{"compound": "α-quartz SiO2", "system": "boron–carbon defect pair (B(Si)–C(Si)), charge 0, C1 symmetry, local vibrational mode: the 6th highest of 6, in a phonon gap", "method": "DFT (r2SCAN)", "share of the mode's kinetic energy (on a nearby Si, the higher in share of 2 such)": 0.27, "share of the mode's kinetic energy (on an O 1.36 Å from the defect's B, the higher in share of 2 such)": 0.21, "share of the mode's kinetic energy (on the defect's B)": 0.17, "share of the mode's kinetic energy (on a nearby Si, the lower in share of 2 such)": 0.14, "share of the mode's kinetic energy (on an O 1.36 Å from the defect's B, the lower in share of 2 such)": 0.10}